| compound | space group | case | method | remark | energy of formation [eV] |
|---|---|---|---|---|---|
| Ge4Se3SnTe2 | Cm | neutral tin on the tellurium site (Sn_Te) (3-fold site), 30-atom cell, from the pure elements | DFT-PBEsol | - | 1.25 |
| CuMg5Ni2O8 | P4/mmm | neutral magnesium vacancy (V_Mg) (site 1 of 2), 32-atom cell, from the pure elements | DFT (r2SCAN) | doubtful | 6.06 |
| AgHfPd2 | P4/mmm | neutral silver on the hafnium site (Ag_Hf), 32-atom cell, from the pure elements | PET-OMat-S (machine-learned potential) | - | 1.40 |
| MgNiPt2 | P4/mmm | neutral nickel on the magnesium site (Ni_Mg), 32-atom cell, from the pure elements | DFT (r2SCAN) | - | 1.61 |
| BRh3Sc | Pm-3m | neutral boron vacancy (V_B), 35-atom cell, from the pure elements | PET-OMat-S (machine-learned potential) | - | 0.90 |
| NiRh2Ti | P4/mmm | neutral nickel on the titanium site (Ni_Ti), 32-atom cell, from the pure elements | PET-OMat-S (machine-learned potential) | - | 2.90 |
| Al5CoCu2Ru2 | P4mm | neutral cobalt on the copper site (Co_Cu) (next to 8 Al, 5 Cu and 1 Ru), 40-atom cell, from the pure elements | r²SCAN+rVV10 | - | -0.21 |
| FNaNiO4S | C2/c | neutral fluorine vacancy (V_F), 32-atom cell, from the pure elements | r²SCAN+rVV10 | not the ground state; doubtful: it includes the strain energy of another functional's geometry | 5.12 |
| CaAu2GaGe | P4/nmm | neutral Ge vacancy, 30-atom cell, from the pure elements | PET-OMat-S (machine-learned potential) | - | 0.93 |
| Ba2CeO6Pt | Fm-3m | neutral cerium vacancy (V_Ce), 40-atom cell, from the pure elements | DFT (r2SCAN) | - | 12.70 |
| CaFe2Ni3 | P6/mmm | neutral calcium interstitial (Ca_i), 36-atom cell, from the pure elements | SevenNet-0 (machine-learned potential) | - | 1.04 |
| IrRu4 | R-3m | neutral nitrogen interstitial defect (N_i), 35-atom cell, Ru-rich | MACE-MPA-0 (machine-learned potential) | - | 0.88 |
| TiSn2 | Fddd | neutral Sn vacancy (4-fold site), 36-atom cell, Ti-rich | MACE-MPA-0 (machine-learned potential) | - | 1.50 |
| Ga4IrRu2Sr | R-3m | neutral iridium vacancy (V_Ir), 32-atom cell, from the pure elements | r²SCAN+SOC | doubtful: it includes the strain energy of another functional's geometry | 0.85 |
| Hg3Zn3Se4Te2 | Cm | neutral Te vacancy (next to 2 Hg and 2 Zn), 36-atom cell, from the pure elements | rev-vdW-DF2 | doubtful: it includes the strain energy of another functional's geometry | 0.92 |
| ScAuIn5 | P4/mmm | neutral Sc-on-In antisite (12-fold site), 28-atom cell, from the pure elements | DFT-PBEsol | - | -1.23 |